| Formula | System | Functional | Remark | Result |
|---|---|---|---|---|
| amorphous multicomponent oxide with In, Ga and Zn cations in a mole ratio of 2:2:1 | Ga atom (bonded to 4 O and 1 H; to 4 O without the defect; 1.91 Å from the defect) at interstitial H (charge -1; as H on metal; nearest metals In at 1.8 Å, Ga at 1.9 Å, Zn at 3.3 Å, In at 3.4 Å and In at 3.4 Å) | LAK on r2SCAN geometries | such values missed their lab check; a learned potential made the glass; usually not the lowest form at this charge; includes a lasting rearrangement of the glass | ⁷¹Ga quadrupole coupling constant (C_Q) 20.0 MHz |
| the aqueous cleavage of the In-N bond of In(OH)F(H2O)-NHIn(OH)2(H2O) (a cluster model of InN) by water | 3 further explicit waters, in pure water, hydrolysis | PBE0-D3(BJ)/SMD//B3LYP-D4 | this method missed its lab check; the metal has fewer neighbors than in many solids, so may react far more easily than its film; the metal may hold too few waters; ωB97M-V's barriers on metals are below measured ones; forms with a further bridge, which can be much lower, were left out | free energy of activation ΔG_act (25 °C, max. rise from reactants or any prior minimum) 63.3 kJ mol⁻¹; per-bond log10 TST rate (rate in s⁻¹) in water alone at T = 25 °C 1.7 |